Simulation summary

Ir₃RhAl₆ in P3m1 was studied in HSE12s, where its near-Fermi-level density of states (DOS, window half-width ≈ 0.4 eV) equals 0.405 states/eV per atom. Substitutional vanadium on the Mo site (14-fold site) in Mo₄Co₃ in P6/mmm (6.25% V-doped) was studied in r2SCAN, where its near-Fermi-level density of states (DOS, window half-width ≈ 0.4 eV) equals 0.996 states/eV per atom. A neutral Ag vacancy (V_Ag) in Ag₆Al in R-3 (cell size N_atoms = 28) was studied in HSE06, where its near-Fermi-level density of states (DOS, window half-width ≈ 0.4 eV) equals 0.248 states/eV per atom. Within GAM, TiAl4 in I4/m is found to have a near-Fermi-level density of states (DOS, window half-width ≈ 0.4 eV) of 0.637 states/eV per atom. A neutral N vacancy (site 1 of 2) in Zr5C2N3 in I4/mmm (50-atom cell) was studied in HSE06, where its near-Fermi-level density of states (DOS, window half-width ≈ 0.4 eV) equals 0.217 states/eV per atom. Within HSEsol, Co₂AlSi₂ in P-3m1 is found to have a near-Fermi-level density of states (DOS, window half-width ≈ 0.4 eV) of 0.236 states/eV per atom. Ti₄VMo in Amm2 was studied in r²SCAN+SOC, where its near-Fermi-level density of states (DOS, window half-width ≈ 0.4 eV) equals 1.494 states/eV per atom. Within HSE06, V₂PdAg in C2/m is found to have a near-Fermi-level density of states (DOS, window half-width ≈ 0.4 eV) of 0.665 states/eV per atom. Mg7CdRh4 in Imma (far pair) was studied in revTPSS, where its near-Fermi-level density of states (DOS, window half-width ≈ 0.4 eV) equals 0.411 states/eV per atom. Within PBEsol, neutral antisite Zn on the Pd sublattice (Zn_Pd) in YPdZnGe₂ in I-4m2 (cell size N_atoms = 25) is found to have a near-Fermi-level density of states (DOS, window half-width ≈ 0.4 eV) of 0.285 states/eV per atom. Substitutional W on the Ni site (W_Ni) in D019 Ni₃In (1 in every 18 substituted) was studied in r2SCAN, where its near-Fermi-level density of states (DOS, window half-width ≈ 0.4 eV) equals 0.878 states/eV per atom, its near-E_F spin polarization equals -10.22 %, its total spin magnetic moment of the cell equals 1.322 μ_B and its largest single-site spin moment (m_max) equals 0.198 μ_B. Within PBEsol, W substituting for Hf in HfTiMoSi6 in P2 (1 in 4) is found to have a near-Fermi-level density of states (DOS, window half-width ≈ 0.4 eV) of 0.300 states/eV per atom. Substitutional Mg on the In site (Mg_In) in Sr₃Ag₉In₂ in C2/m (1 in every 4 substituted) was studied in r2SCAN, where its near-Fermi-level density of states (DOS, window half-width ≈ 0.4 eV) equals 0.403 states/eV per atom. A neutral Ba vacancy (V_Ba) in BaAu₂GaSi in P4/nmm (cell size N_atoms = 30) was studied in PBEsol, where its near-Fermi-level density of states (DOS, window half-width ≈ 0.4 eV) equals 0.502 states/eV per atom. Within r2SCAN, CoPdNi₄ in C2/m is found to have a near-Fermi-level density of states (DOS, window half-width ≈ 0.4 eV) of 1.048 states/eV per atom, a near-E_F spin polarization of -72.83 % and a largest single-site spin moment (m_max) of 1.984 μ_B. Within PBEsol, Sc₅Bi₄Te in I4/m is found to have a near-Fermi-level density of states (DOS, window half-width ≈ 0.4 eV) of 0.367 states/eV per atom. V₃Al₂C in P4₁32 was studied in LDA, where its near-Fermi-level density of states (DOS, window half-width ≈ 0.4 eV) equals 0.546 states/eV per atom. Within WC, WMo2Cr in P4mm is found to have a near-Fermi-level density of states (DOS, window half-width ≈ 0.4 eV) of 0.680 states/eV per atom. Substitutional Ag on the Pd site (Ag_Pd) in PdAl₂ in Pnma (1 in every 8 substituted) was studied in HSE06, where its near-Fermi-level density of states (DOS, window half-width ≈ 0.4 eV) equals 0.196 states/eV per atom. Within r2SCAN, substitutional Al on the Zn site (Al_Zn) in MgPd₉Zn₂ in P4/mmm (1 in every 8 substituted) is found to have a near-Fermi-level density of states (DOS, window half-width ≈ 0.4 eV) of 0.807 states/eV per atom. Substitutional Zn on the Mn site (Zn_Mn) (site 2 of 3) in Mn₃Fe₂Pd₂Ni₃ in P4mm (8.33% Zn-doped) was studied in PBEsol, where its near-Fermi-level density of states (DOS, window half-width ≈ 0.4 eV) equals 0.810 states/eV per atom, its near-E_F spin polarization equals -36.44 %, its total spin magnetic moment of the cell equals 73.04 μ_B and its largest single-site spin moment (m_max) equals 3.559 μ_B. Within LDA, a neutral Ti vacancy (V_Ti) (site 2 of 3) in ZrTi₅C₆ in C2/m (cell size N_atoms = 36) is found to have a near-Fermi-level density of states (DOS, window half-width ≈ 0.4 eV) of 0.256 states/eV per atom. Within rMS-RPBEl, substitutional K on the Sr site (K_Sr) (11-fold site) in Sr₆PtBi₂ in P-62m (1 in every 18 substituted) is found to have a near-Fermi-level density of states (DOS, window half-width ≈ 0.4 eV) of 0.594 states/eV per atom. Within HSE06, Mg3HfNi8 in Cm is found to have a near-Fermi-level density of states (DOS, window half-width ≈ 0.4 eV) of 0.534 states/eV per atom. Within HSE06, substitutional P on the N site (P_N) in Ti₂AlN MAX phase (1 in every 8 substituted) is found to have a near-Fermi-level density of states (DOS, window half-width ≈ 0.4 eV) of 0.330 states/eV per atom. Within PBEsol, Mg substituting for In (site 2 of 2) in Ti2In5 in P4/mbm (1 in 20) is found to have a near-Fermi-level density of states (DOS, window half-width ≈ 0.4 eV) of 0.703 states/eV per atom. Within HSEsol, Au6InBi5 in R32 is found to have a near-Fermi-level density of states (DOS, window half-width ≈ 0.4 eV) of 0.345 states/eV per atom. Within PBEsol, MnFe₅Ni in I4mm (remark: doubtful) is found to have a near-Fermi-level density of states (DOS, window half-width ≈ 0.4 eV) of 1.135 states/eV per atom, a near-E_F spin polarization of -2.04 % and a largest single-site spin moment (m_max) of 2.348 μ_B. Within BEEF-vdW, Ga substituting for Zn (7-fold site) in La2Zn6Ge3 in P-62m (1 in 18) is found to have a near-Fermi-level density of states (DOS, window half-width ≈ 0.4 eV) of 0.265 states/eV per atom. LaAu₄ in I4/mmm was studied in optB88-vdW, where its near-Fermi-level density of states (DOS, window half-width ≈ 0.4 eV) equals 0.364 states/eV per atom. Substitutional Pd on the Ir site (Pd_Ir) in Sc₃Ir₃Ge₂Si in P31m (1 in every 9 substituted) was studied in r²SCAN+SOC, where its near-Fermi-level density of states (DOS, window half-width ≈ 0.4 eV) equals 0.348 states/eV per atom. Mg₄Pd₃In in P4/mmm was studied in rVV10, where its near-Fermi-level density of states (DOS, window half-width ≈ 0.4 eV) equals 0.340 states/eV per atom.